Computed values

TASK gives BiSF [P63mc] an effective mass of electrons of 0.61 m_e.